crystal	space group	case	method	remark	result
Fe7Co2	P-3m1, #164	-	GGA-PBEsol	-	lattice parameter a 3.963 Å; lattice constant c 7.276 Å; density 8.537 g cm⁻³; mean nearest-neighbour distance 2.416 Å
Pb6CdSe7	I4/mmm	-	PET-OMat-S (machine-learned potential)	-	C44 12.21 GPa; Voigt-Reuss-Hill Poisson ratio ν_VRH 0.273; longitudinal acoustic velocity (polycrystalline average) 3.013 km s⁻¹; transverse sound velocity v_t of the polycrystalline aggregate 1.684 km s⁻¹; Debye temperature from elastic wave velocities 181.1 K
TlSnBi	I4mm, #107	-	HSE	doubtful: it includes the strain energy of another functional's geometry	formation energy from the elements 0.1 eV/atom
Ir8Ni	I4/mmm	-	PET-OMat-S (machine-learned potential)	without LO-TO splitting	top zone-centre optical mode 194 1/cm
Sc2Zr3Co2	C2/m, #12	-	DFT-LDA	-	near-Fermi-level density of states (DOS, window half-width ≈ 0.2 eV) 1.176 states/eV per atom
SnBiSbTe4	P2_1/m, #11	-	r2SCAN+rVV10	-	m_h* (harmonic average over directions) 0.145 mₑ
Na3SbF6	R3, #146	-	r²SCAN	-	effective mass of electrons 1.22 mₑ
rhombohedral perovskite LAO	-	-	GGA-PBEsol	-	Voigt-Reuss-Hill Poisson ratio ν_VRH 0.386; longitudinal acoustic velocity (polycrystalline average) 6.295 km s⁻¹; transverse sound velocity v_t of the polycrystalline aggregate 2.716 km s⁻¹; Debye temperature from elastic wave velocities 412.9 K
La3Pd4Cu4	Immm, #71	ε_[100] = +0.5%, uniaxial	GGA-PBEsol	-	near-Fermi-level density of states (DOS, window half-width ≈ 0.4 eV) 0.454 states/eV per atom; strain energy per atom 0.123 meV atom⁻¹; σ (uniaxial, tension positive) 0.450 GPa
NbIr	P4/mmm	-1% uniaxial strain along [001]	MN12-L	-	optical reflectivity at a wavelength of 589 nm 54.19 %; refractive index at a wavelength of 589 nm 4.617; 589 nm extinction coefficient 2.960; refractive index at a wavelength of 193 nm 1.352; 193 nm extinction coefficient 2.826
chalcopyrite silver gallium telluride	-	biaxial ε_∥ = +1.5%, (001) plane	MACE-MPA-0 (machine-learned potential)	-	strain energy per atom 1.625 meV atom⁻¹; average in-plane normal stress (+ tensile, − compressive) 0.544 GPa
C16H24F4CuN2	C2, #5	-	HSE06+D3	-	mean distance d_avg of the 3 nearest atoms from the F site 1.830 Å